Task: estimate the harmonic transition-state theory on rev-vdW-DF2 result for the loss of one H atom from adsorbed (CH3)2NNH2 to the Ir(111) surface, leaving CH3N(CH2)NH2* and H*, at a fluorine precoverage of 11.6 atoms per nm² (surface cell area 1.03 nm²) (remark: this method missed its lab check on clean surfaces' barriers; any barrier to entering the layer is left out; may be too fast, as any rise to the separated fragments isn't counted).
Answer: log₁₀ of the reaction probability per gas-surface collision at 300 °C, without blocking by the layer 0.0

Task: estimate the harmonic transition-state theory on optB88-vdW//rev-vdW-DF2 result for the reaction MoH2Cp2* → MoH2(cyclo[CCHCHCHCH])(Cp)* + H* on Mo(110) precovered with 11.4 NH per nm² (1.75 nm² cell) (remark: the same calculation in rev-vdW-DF2 missed its lab check on clean surfaces' barriers; the layer rearranges into a higher form than its reference, and a lower one may exist; the barrier may be too low, as DFT didn't follow the whole path; may be too fast, as any rise to the separated fragments isn't counted).
Answer: log₁₀ of the reaction probability per gas-surface collision at 300 °C, without blocking by the layer -9.9

Task: estimate the harmonic transition-state theory on rev-vdW-DF2 result for the reaction Ru(EtCp)(dmpd)* → Ru(cyclo[C(CHCH3)CHCHCHCH])(dmpd)* + H* on Ru(0001) precovered with 10.1 H per nm² (1.59 nm² cell, dmpd: 2,4-dimethylpentadienyl) (remark: this method missed its lab check on clean surfaces' barriers; the search may have missed a lower arrangement of the layer; any barrier to entering the layer is left out; may be too fast, as any rise to the separated fragments isn't counted).
Answer: log₁₀ of the reaction probability per gas-surface collision at 300 °C, without blocking by the layer 0.0

Task: estimate the harmonic transition-state theory on r2SCAN+rVV10//rev-vdW-DF2 result for the reaction CuCl* → Cu* + Cl* on Al-terminated θ-CuAl2(001) precovered with 4.1 CH3 per nm² (surface cell area 1.46 nm²) (remark: the same calculation in rev-vdW-DF2 missed its lab check on clean surfaces' barriers; the surface itself rearranges; no saddle, as the path falls straight to the products).
Answer: log₁₀ of the reaction probability per gas-surface collision at 300 °C, without blocking by the layer 0.0

Task: estimate the harmonic transition-state theory on optB88-vdW//rev-vdW-DF2 result for CH3CH2OH* → CH3CHOH* + H* on Rh(111) precovered with 9.9 CO/nm² (surface cell area 1.01 nm²) (remark: the same calculation in rev-vdW-DF2 missed its lab check on clean surfaces' barriers; the barrier may be too high, as the path starts above the reactants' lowest state; the barrier may be too low, as DFT didn't follow the whole path; any barrier to entering the layer is left out).
Answer: log₁₀ of the reaction probability per gas-surface collision at 300 °C, without blocking by the layer -2.3